First-principles data

La₃Lu₃MoSb₂ (P6̄2m), (101̄0) surface / r²SCAN / workfunction: 2.81 eV
TaW₂Ge (P4/nmm), (001) surface / r²SCAN / workfunction: 4.54 eV
Pd₂AuAl (P4/mbm), (210) surface / r²SCAN / workfunction: 4.78 eV
SmNiSn (Pnma), (101) surface, non-spin-polarized / r²SCAN / workfunction: 3.01 eV
W₃Mo (Fm3̄m), (211) surface / r²SCAN / workfunction: 4.23 eV
NiIrAs₂Se₂ (P2₁), (001) surface, non-spin-polarized / r²SCAN / workfunction: 5.04 eV
CrNiB₃ (Cmcm), (170) surface / r²SCAN / workfunction: 5.08 eV
Pt₂TlSi (Pmmn), (103) surface / GGA-PBEsol / workfunction: 4.48 eV
Mo3N2 (R-3m), (10-17) surface / r²SCAN / workfunction: 4.17 eV
MnFe₂Co₃ (P3̄m1), (011̄2) surface / r²SCAN / workfunction: 4.87 eV
LiSn4Se8 (C2/m), (11-2) surface / r²SCAN / workfunction: 4.89 eV
PdB (Cmcm), (010) surface / r²SCAN / workfunction: 4.51 eV
Ru2AlGe2 (I4/mmm), (110) surface / r²SCAN / workfunction: 4.84 eV
Rh₂InGa (P4/mmm), (103) surface / r2SCAN+rVV10 / workfunction: 4.64 eV
CsPdGa₂ (R3̄m), (0001) surface / r2SCAN+rVV10 / workfunction: 1.71 eV
SrRhGe₃ (Cmmm), (001) surface / r²SCAN / workfunction: 2.41 eV
TiMoSb (I4/mmm), (001) surface / r²SCAN / workfunction: 3.95 eV
RhIr3P2 (I41md), (110) surface / r²SCAN / workfunction: 5.01 eV
RaNbO3 (Pm-3m), (111) surface / r²SCAN / workfunction: 2.84 eV
Ho₃Ga₈ (Immm), (110) surface / r²SCAN / workfunction: 4.03 eV
Pt₂Ge (I4/mmm), (001) surface / r²SCAN / workfunction: 5.09 eV
Ti₃C₂Bi (P6₃/mmc), (0001) surface / r2SCAN+rVV10 / workfunction: 4.83 eV
NdTe₃ (P2₁/m), (103̄) surface / r2SCAN+D4 / workfunction: 5.47 eV
TaNiB (Cmcm), (111) surface, non-spin-polarized / r²SCAN / workfunction: 4.63 eV
TiIr (Cmcm), (131) surface / r²SCAN / workfunction: 4.47 eV
Li₂InTe₂ (P3̄m1), (011̄1) surface / r²SCAN / workfunction: 4.04 eV
CoCu₃Be₈ (R3m), (112̄0) surface / r²SCAN / workfunction: 4.49 eV
La₅InSe₄ (I4/m), (001) surface / r2SCAN+rVV10 / workfunction: 2.82 eV
Hf₅Si₃B (P6₃/mcm), (112̄2) surface / r²SCAN / workfunction: 3.80 eV
Ti₆Al₂O (Fm3̄m), (110) surface / r²SCAN / workfunction: 3.49 eV
Hf₈ON₂ (C2/m), (100) surface / r²SCAN / workfunction: 3.47 eV
Nb₃GaSi₅ (Cmcm), (133) surface / r²SCAN / workfunction: 4.50 eV